Compound	System	Functional	Remark	Result
the gas-phase reaction AlH2Cl → AlH + HCl	-	r2SCAN-D4//PBE0-D3(BJ)	not checked against measurements	298 K reaction enthalpy 297.4 kJ mol⁻¹
gas-phase reaction SiBrI3 → SiBrI2 + I	-	PBE0-D3(BJ)	-	ΔH$_{r}$(T = 298 K) 267.7 kJ mol⁻¹; ΔS$_{reaction}$ (T = 298 K, P = 1 bar) 151 J/(mol K)
gas-phase reaction between NbCl$_{5}$ and SiCl$_{3}$ yielding NbCl$_{4}$ and SiCl$_{4}$ by abstraction	-	CCSD(T)//ωB97X-D3(BJ)	the same calculation in ωB97M-V missed its lab check on transition metals' reaction enthalpies	ΔH$_{r}$(T = 298 K) -177.9 kJ mol⁻¹
gas-phase reaction TiF4 + H2 → TiHF3 + HF	-	ωB97M-V//PBE0-D3(BJ)	not checked against measurements	298 K reaction enthalpy 181.1 kJ mol⁻¹; Gibbs energy change on reaction at 298 K and 1 bar 170 kJ mol⁻¹; Gibbs energy change on reaction at 500 K and 1 bar 164 kJ mol⁻¹; Gibbs energy change on reaction at 700 K and 1 bar 157 kJ mol⁻¹
gas-phase reaction Si(OCH3)3(CH2CH2CH3) + Si(O)(OSiH3)3 → Si(OCH3)3(CHCH2CH3) + Si(OH)(OSiH3)3	second reactant: a molecular model of a non-bridging oxygen, which is an Si-O radical; surface modeled: silica	ωB97M-V//ωB97X-D3(BJ)	not checked against measurements	ΔH$_{r}$(T = 298 K) -101.3 kJ mol⁻¹; reaction free energy ΔG at 100 °C and 1 bar -102.9 kJ mol⁻¹; reaction free energy ΔG at 200 °C and 1 bar -103.4 kJ mol⁻¹; reaction free energy ΔG at 300 °C and 1 bar -104.1 kJ mol⁻¹; reaction free energy ΔG at 400 °C and 1 bar -104.8 kJ mol⁻¹
gas-phase reaction Mo(CO)5 + HOSiH2OSiH2OH → MoH(OSiH2OSiH2OH)(CO)5	second reactant: a molecular model of a pair of neighbouring silanols; surface modeled: silica	PBE0-D3(BJ)//ωB97X-D3(BJ)	not checked against measurements; the product's new H bridges the metal and a ligand's carbon	ΔH$_{r}$(T = 298 K) 24.6 kJ mol⁻¹
the gas-phase reaction Zr(NMe2)(OMe)3 → ZrH(OMe)3 + MeN=CH2	-	PBE0-D3(BJ)	not checked against measurements	298 K reaction enthalpy 196.8 kJ mol⁻¹; entropy of reaction, ΔS$_{rxn}$ (T = 298 K, P = 1 bar) 155 J/(mol K)
the gas-phase reaction TaCl4(NHtBu) → TaCl4(NH2) + Me2C=CH2	-	r2SCAN-D4//PBE0-D3(BJ)	not checked against measurements	298 K reaction enthalpy 58.8 kJ mol⁻¹
gas-phase formation of Ta(SiHCl$_{2}$)Cl$_{4}$ and HCl from TaCl$_{5}$ and SiH$_{2}$Cl$_{2}$ by silylation	-	CCSD(T)//ωB97X-D3(BJ)	not checked against measurements	ΔH$_{r}$(T = 298 K) 114.5 kJ mol⁻¹
the gas-phase reaction BHF2 → BF2 + H	-	RPBE//PBE0-D3(BJ)	not checked against measurements	ΔH$_{r}$(T = 298 K) 421.1 kJ mol⁻¹
gas-phase reaction CH3CHNC(CH3)NC(CH2)CH3 → CH3C(CH2)NCCH3 + CH3CHN	-	r2SCAN-D4//PBE0-D3(BJ)	not checked against measurements	ΔH$_{r}$(T = 298 K) 304.1 kJ mol⁻¹
gas-phase formation of SiH$_{3}$SiF$_{3}$ and HF from SiF$_{4}$ and SiH$_{4}$ by silylation	-	CCSD(T)//ωB97X-D3(BJ)	not checked against measurements	ΔH$_{r}$(T = 298 K) 160.8 kJ mol⁻¹
gas-phase protolysis MoO2Cl2 + (CH3)2NNH2 → MoO2(CH3N(CH3)NH)Cl + HCl	-	PW6B95-D3(BJ)//ωB97X-D3(BJ)	the same calculation in ωB97M-V missed its lab check on transition metals' reaction enthalpies	ΔH$_{r}$(T = 298 K) -0.5 kJ mol⁻¹
the gas-phase reaction Nb(OtBu)5 + H2O → Nb(OH)(OtBu)4 + tBuOH	-	ωB97M(2)//PBE0-D3(BJ)	not checked against measurements	298 K reaction enthalpy 2.7 kJ mol⁻¹
the gas-phase reaction Ga(dmap) + H2O → Ga(OH) + Hdmap	dmap: 1-dimethylamino-2-propoxo	ωB97M(2)//PBE0-D3(BJ)	not checked against measurements	298 K reaction enthalpy 32.0 kJ mol⁻¹
gas-phase oxidative addition of CH$_{3}$OH to Ru(CO)$_{4}$ to form RuH(CH$_{3}$O)(CO)$_{4}$	-	PBE0-D3(BJ)//ωB97X-D3(BJ)	the same calculation in ωB97M-V missed its lab check on transition metals' reaction enthalpies	ΔH$_{r}$(T = 298 K) -21.1 kJ mol⁻¹
gas-phase reaction Ir(thd)(CO)2 + NH3 → Ir(NH2)(CO)2 + Hthd	thd: 2,2,6,6-tetramethyl-3,5-heptanedionato	r2SCAN-D4//PBE0-D3(BJ)	not checked against measurements	298 K reaction enthalpy 128.7 kJ mol⁻¹
gas-phase reaction SiH3CH2CHCH2 → CH2CHCH2 + SiH3	-	r2SCAN-D4//PBE0-D3(BJ)	-	ΔH$_{r}$(T = 298 K) 263.6 kJ mol⁻¹
gas-phase formation of Cu(SiH$_{3}$) and SiH$_{3}$Cl from CuCl and Si$_{2}$H$_{6}$ by silylation	-	PBE0-D3(BJ)//ωB97X-D3(BJ)	not checked against measurements	ΔH$_{r}$(T = 298 K) -24.9 kJ mol⁻¹
gas-phase reaction Al(N(CH3)2)2Cp → Al(CH3NCH2)Cp + HN(CH3)2	-	ωB97M(2)//PBE0-D3(BJ)	not checked against measurements	ΔH$_{r}$(T = 298 K) 246.2 kJ mol⁻¹
gas-phase formation of SiH$_{3}$SiHCl$_{2}$ and SiH$_{3}$Cl from SiHCl$_{3}$ and Si$_{2}$H$_{6}$ by silylation	-	PW6B95-D3(BJ)//ωB97X-D3(BJ)	not checked against measurements	ΔH$_{r}$(T = 298 K) 7.3 kJ mol⁻¹
the gas-phase reaction BMe2(NHiPr) → BHMe2 + HN=CMe2	-	ωB97M-V//PBE0-D3(BJ)	not checked against measurements	298 K reaction enthalpy 215.1 kJ mol⁻¹; Gibbs energy change on reaction at 298 K and 1 bar 160 kJ mol⁻¹; Gibbs energy change on reaction at 500 K and 1 bar 122 kJ mol⁻¹; Gibbs energy change on reaction at 700 K and 1 bar 84 kJ mol⁻¹
gas-phase reaction CH3CH2CH3 → C2H5 + CH3	-	r2SCAN+rVV10//PBE0-D3(BJ)	-	ΔH$_{r}$(T = 298 K) 336.6 kJ mol⁻¹
gas-phase reaction Hf(NHEt)(NMe2)3 → Hf(NH2)(NMe2)3 + C2H4	-	PBE0-D3(BJ)	not checked against measurements	298 K reaction enthalpy 80.7 kJ mol⁻¹; entropy of reaction, ΔS$_{rxn}$ (T = 298 K, P = 1 bar) 168 J/(mol K)